DFT results

AgLi6F12 (space group No. 148) by r2SCAN meta-GGA → net magnetization 0.05 μ_B/atom